First-principles data

crystal  symmetry  theory  result
Mg2CoGe2  C2/m  r²SCAN  average volume of magnesium atoms by Bader partitioning 6.4 Å^3; average volume of cobalt atoms by Bader partitioning 17.0 Å^3; average volume of germanium atoms by Bader partitioning 26.9 Å^3
YbAgSb  Pnma  r²SCAN  interband ε2 at 3 eV 17; interband ε2 at 5 eV 6.4
Y6UO12  R-3  r²SCAN  main component Vzz of the EFG tensor at Y -10.6 ×10²¹ V/m²; ηQ(Y) 0.35; main component Vzz of the EFG tensor at U 58.6 ×10²¹ V/m²; ηQ(U) 0.00
SnMoF5  C2/c  r2SCAN+U  abs(m_spin) on Mo (SOC) 1.74 Bohr magnetons
Ag3AlTe4  I-42m  HSE06  calculated band gap 0.00 eV
CaCO3  Pnma  r2SCAN+SOC  SOC-induced valence-band spin splitting 0.00 meV; linear spin-splitting coefficient for holes 0.00 eV Å; spin-splitting energy ΔE (CB) 0.00 meV; conduction band spin splitting parameter αc 0.00 eV Å
Tl3NpF7  Cm  r2SCAN+U  local magnetic moment on Np 2.58 Bohr magnetons
RbK2Tl3I6  C2/m  r2SCAN+rVV10  distance between the nearest thallium and iodine atoms 3.46 Å; distance between the nearest potassium and iodine atoms 3.49 Å; distance between the nearest rubidium and iodine atoms 3.57 Å
RbLiNbCl6  P-31c  r2SCAN+rVV10  fully spin-polarised energy range at the top of the valence band 2.60 eV; spin splitting between the conduction band edges 0.44 eV
Na2CeNpS4  P2/m  r²SCAN  3p-projected electron count per S site in the occupied bands 4.8; S 3p-band center vs. VBM (occupied states) -3.28 eV
Sr8AsP3Br4  R-3m  r2SCAN+rVV10  hole effective mass mh* in the (001) plane 2.5 m₀; mh* (∥ c) 5.7 m₀
TiNiRhGe  I-4m2  r²SCAN  Fermi-level DOS projected onto Ti 3d orbitals (per eV per Ti atom) 0.24; Fermi-level DOS projected onto Ni 3d orbitals (per eV per Ni atom) 0.15; Fermi-level DOS projected onto Rh 4d orbitals (per eV per Rh atom) 0.084; Fermi-level DOS projected onto Ge 4s orbitals (per eV per Ge atom) 0.002; Fermi-level DOS projected onto Ge 4p orbitals (per eV per Ge atom) 0.070